Computed values

With LDA, we obtain for half-Heusler ZnLiAs [No. 216] (ε_biax = -2% in the (001) plane) a calculated lowest direct band-gap energy E_dir of 0.832 eV. Experimentally, unstrained ZnLiAs (F-43m) has a band gap of 1.51 eV.

Calculations on Janus SnSSe with PBE+D3(BJ) yield a calculated lowest direct band-gap energy E_dir of 1.196 eV.

With GW (G₀W₀@PBE), we obtain for half-Heusler CoTiSb [No. 216] (pressurized to 2 GPa) a calculated lowest direct band-gap energy E_dir of 1.923 eV.

Calculations on TiSiC2 [R3m] with r2SCAN yield a calculated lowest direct band-gap energy E_dir of 1.663 eV.

With B3LYP, we obtain for Li3As [No. 194] a calculated lowest direct band-gap energy E_dir of 3.177 eV.

Calculations on wurtzite AlN [P63mc] with PBE yield a calculated lowest direct band-gap energy E_dir of 4.061 eV. When AlN (P63mc) is measured, the band gap is 6.2 eV (2H, 300 K).

With HSE06@PBE, we obtain for MgO (biaxially strained by +2% in the (111) plane, cell otherwise fixed) a calculated lowest direct band-gap energy E_dir of 6.010 eV. As measured, unstrained MgO (rock-salt, Fm-3m) has a band gap of 7.8 eV (approximate).

Calculations on InP with PBEsol yield a calculated lowest direct band-gap energy E_dir of 0.556 eV. In the lab, it shows a band gap of 1.34 eV (zincblende, 300 K).